Simulation summary

Within r2SCAN+rVV10, MgAlH5 in C2221 is found to have a maximum directional lattice thermal conductivity at 300 K from the Boltzmann transport equation with r2SCAN of 22.21 W/(m K).

Within r2SCAN+rVV10, silicon monotelluride in Cmc2_1 (temperature: 300) is found to have a maximum directional lattice thermal conductivity at 300 K from the Boltzmann transport equation with r2SCAN of 13.91 W/(m K), an average lattice thermal conductivity κL at 300 K without isotope scattering (Boltzmann transport equation, r2SCAN) of 9.85 W/(m K), a four-phonon contribution to the total scattering rate of heat-carrying phonons at 300 K (BTE, r2SCAN) of 9.9 %, a cutoff MFP giving half of the total lattice thermal conductivity at 300 K by the BTE with the r2SCAN meta-GGA of 26.4 nm, a κ_lat along the a axis at 300 K from the phonon Boltzmann equation in r2SCAN of 12.73 W/(m K) and a phonon thermal conductivity along b at 300 K from r²SCAN Boltzmann transport calculations of 1.46 W/(m K).

CdBi2O2Se2 in P4_2/nmc was studied in r2SCAN+rVV10, where its maximum directional lattice thermal conductivity at 300 K from the Boltzmann transport equation with r2SCAN equals 2.35 W/(m K).

La2PbTe4 in C2/m was studied in r2SCAN+rVV10, where its maximum directional lattice thermal conductivity at 300 K from the Boltzmann transport equation with r2SCAN equals 1.22 W/(m K).

aluminum arsenite in Pnma (temperature: 300) was studied in r2SCAN+rVV10, where its maximum directional lattice thermal conductivity at 300 K from the Boltzmann transport equation with r2SCAN equals 6.94 W/(m K), its average lattice thermal conductivity κL at 300 K without isotope scattering (Boltzmann transport equation, r2SCAN) equals 6.69 W/(m K), its four-phonon contribution to the total scattering rate of heat-carrying phonons at 300 K (BTE, r2SCAN) equals 4.7 %, its cutoff MFP giving half of the total lattice thermal conductivity at 300 K by the BTE with the r2SCAN meta-GGA equals 31.9 nm, its κ_lat along the a axis at 300 K from the phonon Boltzmann equation in r2SCAN equals 6.82 W/(m K) and its phonon thermal conductivity along b at 300 K from r²SCAN Boltzmann transport calculations equals 6.94 W/(m K).

GaMg2SbO6 in R3 was studied in DFT-r2SCAN, where its maximum directional lattice thermal conductivity at 300 K from the Boltzmann transport equation with r2SCAN equals 13.62 W/(m K).

VLaN3 in P1 was studied in DFT-r2SCAN, where its maximum directional lattice thermal conductivity at 300 K from the Boltzmann transport equation with r2SCAN equals 8.73 W/(m K).

Be4CdTe5 in I-4 (temperature: 300) was studied in r2SCAN+rVV10, where its maximum directional lattice thermal conductivity at 300 K from the Boltzmann transport equation with r2SCAN equals 11.95 W/(m K), its average lattice thermal conductivity κL at 300 K without isotope scattering (Boltzmann transport equation, r2SCAN) equals 12.62 W/(m K), its four-phonon contribution to the total scattering rate of heat-carrying phonons at 300 K (BTE, r2SCAN) equals 7.0 %, its cutoff MFP giving half of the total lattice thermal conductivity at 300 K by the BTE with the r2SCAN meta-GGA equals 184.1 nm, its κ_lat along the a axis at 300 K from the phonon Boltzmann equation in r2SCAN equals 11.95 W/(m K) and its phonon thermal conductivity along b at 300 K from r²SCAN Boltzmann transport calculations equals 11.95 W/(m K).

CdInAsS in R3m was studied in r2SCAN+rVV10, where its maximum directional lattice thermal conductivity at 300 K from the Boltzmann transport equation with r2SCAN equals 12.71 W/(m K).

Al2C3N6 in R-3c was studied in DFT-r2SCAN, where its maximum directional lattice thermal conductivity at 300 K from the Boltzmann transport equation with r2SCAN equals 18.84 W/(m K).

SnZnAg2Te4 in I-4 was studied in DFT-r2SCAN, where its maximum directional lattice thermal conductivity at 300 K from the Boltzmann transport equation with r2SCAN equals 1.72 W/(m K).

rhodium diarsenide in P2_1/c was studied in DFT-r2SCAN, where its maximum directional lattice thermal conductivity at 300 K from the Boltzmann transport equation with r2SCAN equals 30.57 W/(m K).